Calculated properties

## polar orthorhombic (Pca21) ZrO2 with Ti on 6.25% of the cation sites, (001) film, -1% biaxial strain, one Zr30Ti2O64 SQS, lowest-barrier unconstrained switching path found, 32 f.u.
HSE06 on r2SCAN+rVV10 geometries results
calculated band gap (at the transition state): 4.75 eV

## B-doped rocksalt Al0.67Sc0.33N with 8.33% of the cation sites substituted, fully relaxed, single Al28Sc16B4N48 SQS
DFT (LDA) results
remark: the same calculation in HSE06 missed its lab check
calculated band gap (counting any defect levels): 1.47 eV

## wurtzite GaN doped with 8.33% Sb on the cation sites, fully relaxed, single Ga44Sb4N48 SQS
DFT-r2SCAN results
remark: the same calculation in HSE06 missed its lab check
calculated band gap (counting any defect levels): 0.85 eV

## O-deficient t-ZrO2 (P42/nmc) with 3.12% of O sites vacant and uncompensated, epitaxially matched to polar-phase (001) at +2% in-plane biaxial strain, oriented to minimize its own energy, Zr32O62 cell
HSE06 on r2SCAN+rVV10 geometries results
remark: not checked against measurements; the atoms moved further after the cell was relaxed, which leaves some stress
calculated band gap (counting any defect levels): 1.96 eV

## NaNbO3 perovskite, relaxed to zero stress, R3c symmetry
DFT (LDA) results
remark: this method missed its lab check; functionals give different space groups
calculated band gap: 2.72 eV

## Be-doped rock-salt MgO (2 Be replacing Mg in 16 formula units), (001) film in coherent epitaxy on VN, one quasi-random atomic arrangement of symmetry P1
HSE06 on r2SCAN+rVV10 geometries results
remark: not checked against measurements
calculated band gap: 6.67 eV

## layered hexagonal (held flat) ZnO with Mg on 16.7% of the cation sites, clamped to the wurtzite phase's (0001) plane at -1% biaxial strain, one quasi-random Zn40Mg8O48 cell
HSE06 on r2SCAN+rVV10 geometries results
remark: this method missed its lab check
calculated band gap (counting any defect levels): 3.32 eV

## calcium and tantalum co-doped tetragonal-phase ZrO2 (P42/nmc), at 3.12% and 6.25% of cation sites, respectively, fully relaxed, single Zr29Ta2CaO64 SQS
HSE06 on r2SCAN+rVV10 geometries results
remark: not checked against measurements
calculated band gap (counting any defect levels): 5.54 eV

## Sn-doped monoclinic HfO2 (P21/c) with 6.25% of cation sites doped and uncompensated O vacancies on 3.12% of O sites, fully relaxed, single Hf30Sn2O62 SQS
DFT-r2SCAN results
remark: not checked against measurements
calculated band gap (counting any defect levels): 3.30 eV

## polar Pca2₁ phase of Hf0.5Zr0.5O2 with 12.5 cat.% Lu and compensating vacancies on 3.12% of O sites, cell relaxed to zero stress, single Hf14Zr14Lu4O62 SQS, all units switched together through Pbcm, oxygen penetrating the cation planes
HSE06 on r2SCAN+rVV10 geometries results
calculated band gap (at the transition state): 4.81 eV

## rock salt Al0.75Sc0.25N with Y on 4.17% of the cation sites, stress-free, one quasi-random Al34Sc12Y2N48 cell
HSE06 on r2SCAN+rVV10 geometries results
remark: this method missed its lab check
calculated band gap (counting any defect levels): 2.61 eV

## polar Pca2₁ phase of HfO2 with 3.12 cat.% Ca and compensating vacancies on 1.56% of O sites, biaxially strained (-2%) (111) film, single Hf31CaO63 SQS, coherent polarization reversal through the tetragonal structure
HSE06 on r2SCAN+rVV10 geometries results
remark: the tetragonal structure is no minimum here, so the path may pass by others
calculated band gap (at the transition state): 5.47 eV

## monoclinic (P21/c) HfO2 with Mg on 3.12% of the cation sites and compensating vacancies on 1.56% of the O sites, clamped to the polar phase's (111) plane at +2% biaxial strain, in its own lowest orientation, one quasi-random Hf31MgO63 cell
r2SCAN+rVV10 results
remark: not checked against measurements
calculated band gap (counting any defect levels): 4.29 eV

## wurtzite Al0.83Sc0.17N doped with 8.33% Gd on the cation sites, fully relaxed, single Al36Sc8Gd4N48 SQS
DFT-HSE06 results
remark: this method missed its lab check; 4f levels left out
calculated band gap (counting any defect levels): 4.54 eV

## Zn and Ti co-doped wurtzite Al0.67Sc0.33N (4.17% and 4.17% of cation sites, respectively), fully relaxed, single Al28Sc16Ti2Zn2N48 SQS
DFT-HSE06 results
remark: this method missed its lab check
calculated band gap (counting any defect levels): 3.69 eV

## antipolar o-HfO2 (Pbca) with Zr substituted at 25% of the cation sites, fully relaxed, single Hf24Zr8O64 SQS
HSE06 on r2SCAN+rVV10 geometries results
calculated band gap (counting any defect levels): 5.78 eV

## a 4-layer stack of WS2 in AbA CaC AcA CaC stacking, sites lettered from the bottom, anions in capitals
rev-vdW-DF2 results
remark: not checked against measurements
calculated band gap: 1.11 eV

## (001)-oriented SrTiO3/LaAlO3 perovskite superlattice, (m, n) = (2, 2) cation layers, stress σ = 0, space group P4bm
DD-PBE0 on r2SCAN+rVV10 geometries results
remark: not checked against measurements
calculated band gap: 3.35 eV

## tetragonal (P42/nmc) Hf0.5Zr0.5O2:Al with Al at a cation-site fraction of 6.25% and compensating V_O at an O-site fraction of 1.56%, in-plane lattice fixed to the polar phase's (001) plane at -1% biaxial strain, most stable orientation of this phase, one Hf15Zr15Al2O63 special quasirandom structure
HSE06 on r2SCAN+rVV10 geometries results
remark: not checked against measurements
calculated band gap (counting any defect levels): 5.72 eV

## polar Pca2₁ phase of ZrO2 with 3.12 cat.% Sr and compensating vacancies on 1.56% of O sites, in-plane lattice fixed to the polar phase's (111) plane at -1% biaxial strain, most stable orientation of this phase, one Zr31SrO63 special quasirandom structure
HSE06 on r2SCAN+rVV10 geometries results
remark: not checked against measurements
calculated band gap (counting any defect levels): 5.08 eV

## perovskite-phase SrTiO3 with Ca occupying 4 of the Sr sites in 8 formula units, one quasi-random cell, (001) film clamped to the lattice of SrVO3, space group Pm
HSE06 on r2SCAN+rVV10 geometries results
remark: not checked against measurements; for one orientation of the dopants
calculated band gap: 3.73 eV

## zb-Ga0.75Sc0.25N:Gd with Gd on 16.7% of cation sites, fully relaxed, single Ga28Sc12Gd8N48 SQS
HSE06 on r2SCAN+rVV10 geometries results
remark: this method missed its lab check; 4f levels left out
calculated band gap (counting any defect levels): 3.17 eV

## wz-GaN containing compensating V_cation (4.17% of cation sites) and V_N (4.17% of N sites), σ = 0, Ga46N46 supercell
HSE06 on r2SCAN+rVV10 geometries results
remark: this method missed its lab check
calculated band gap (counting any defect levels): 1.77 eV

## polar orthorhombic (Pca21) HfO2 with Ce on 12.5% of the cation sites, (001) layer biaxially strained by +2%, one Hf28Ce4O64 quasirandom cell, no configurational averaging
r2SCAN+rVV10 results
remark: not checked against measurements
calculated band gap (counting any defect levels): 2.19 eV

## Li and In co-doped wurtzite ZnO (16.7% and 16.7% of cation sites, respectively), fully relaxed, single Zn32Li8In8O48 SQS
r2SCAN+rVV10 results
remark: the same calculation in HSE06 missed its lab check
calculated band gap (counting any defect levels): 0.75 eV

## antipolar Pbca ZrO2 co-doped with 12.5% Al and 6.25% Ti on the cation sublattice and charge-compensated by 3.12% vacancies on the O sublattice, fully relaxed, single Zr26Al4Ti2O62 SQS
DFT-PBEsol results
remark: not checked against measurements
calculated band gap (counting any defect levels): 2.88 eV

## polar orthorhombic (Pca21) ZrO2, (111) film at 0% biaxial strain
HSE06 on r2SCAN+rVV10 geometries results
remark: not checked against measurements
calculated band gap: 5.52 eV

## ZnO in the NaCl (B1) structure containing 4.17% sodium and 4.17% scandium on the metal sites, fully relaxed, single Zn44Na2Sc2O48 SQS
DFT-r2SCAN results
remark: the same calculation in HSE06 missed its lab check
calculated band gap (counting any defect levels): 1.72 eV

## WSSe/WSe2 heterobilayer with AbA CaC stacking (WSSe on top, S-W-Se from bottom to top), site order bottom to top, uppercase = anion, coherently strained layers
HSE06 on r2SCAN+rVV10 geometries results
remark: not checked against measurements
calculated band gap: 1.25 eV

## bulk wurtzite Al0.67Sc0.33N, ordered alloy with zigzag chains of the rarer cation, at -1% biaxial strain in its (0001) plane
PBEsol on r2SCAN+rVV10 geometries results
remark: not checked against measurements
calculated band gap: 2.92 eV

## Al0.75Sc0.25N:Y (12.5 cat%), layered hexagonal structure with the layers fixed flat, fully relaxed, single Al30Sc12Y6N48 SQS
DFT-r2SCAN results
remark: the same calculation in HSE06 missed its lab check
calculated band gap (counting any defect levels): 1.91 eV

## polar Pca2₁ phase of Hf0.5Zr0.5O2 with 9.38 cat.% Ni and compensating vacancies on 4.69% of O sites, fully relaxed, single Zr15Hf14Ni3O61 SQS
DFT (LDA) results
remark: not checked against measurements
calculated band gap (counting any defect levels): 0.02 eV